DFT results

We ran r2SCAN on tetragonal AuNi₂In (I4̄m2, tetragonal) and found that its formation energy per atom is 0.0 eV/atom.
When trigonal RaMgPH (P3m1, trigonal) ((0001) biaxial strain, ε = +0.5%) is calculated with HSEsol, the calculated minimum vertical band gap is 3.012 eV, the elastic strain energy is 0.357 meV atom⁻¹ and the mean in-plane stress σ∥ (positive = tensile) is 0.580 GPa.
When SnSTe (R-3m) (on the lattice of TiSTe) is calculated with rVV10 (remark: without LO-TO splitting), the ω_max(Γ) is 325 1/cm.
We ran PBEsol on tetragonal HfZrCN (I4₁md, tetragonal) (remark: without LO-TO splitting) and found that its ω_max(Γ) is 596 1/cm.
We ran HSE12 on trigonal ordered InP₀.₅As₀.₅ (P3m1, trigonal) and found that its calculated minimum vertical band gap is 1.098 eV.
When rhombohedral NaCu₄P₃ (R3̄m, rhombohedral) is calculated with HSE06, the formation energy per atom is -0.1 eV/atom.
We ran PBEsol on rhombohedral BaGa₂PbO₆ (R3̄, rhombohedral) and found that its static relative permittivity is 13.
When BaRh2As2 (I4/mmm) (on the lattice of BaRh2P2) is calculated with SevenNet-l3i5 (machine-learned potential) (remark: without LO-TO splitting), the ω_max(Γ) is 256 1/cm.